Calculated properties

compound, system, method, remark, result
substitutional N on the Si site with added H near the HfO2/Si(001) interface, "in the silicon layer, 8.2 Å away from interface 2 with HfO2, bottom (001) face", TASK, one site in one model; one charge is only metastable; the passivant doesn't stay bonded at the defect; the same calculation in HSE06 missed its lab check, transition level above valence band of Si (+1/0) -0.76 eV
a Si vacancy with added 4 H near the interface of Si3N4 on Si(001), 3.8 Å into the Si from interface 1, HISS, one site in one model; a metastable level in HSE06; the same calculation in HSE06 missed its lab check, transition level above valence band of Si (+2/+1) 0.07 eV
V_O defect in the interface region of SiO2 on Si(110), "2.4 Å from interface 1 in a-SiO2, coordinated by 2 Si", HISS, one site in one model; one charge is only metastable; the same calculation in HSE06 missed its lab check, transition level above valence band of Si (+1/0) -2.10 eV
B replacing the dangling-bond Si (backed by two Si and one O) near HfSiO4 on Si(001), "0.7 Å inside the Si from interface 1, where its top (001) surface meets HfSiO4", TASK, one site in one model; one charge is only metastable; includes a wider rearrangement of the stack; the carrier is trapped on other atoms nearby; the same calculation in HSE06 missed its lab check, transition level above valence band of Si (+2/+1) -0.18 eV